Calculated properties

Formula & Space group & System & Functional & H − H(P42/mnm) [meV atom⁻¹] \\
\hline
CSe2 & Pa-3 & at 3 GPa & rVV10 & -16.00 \\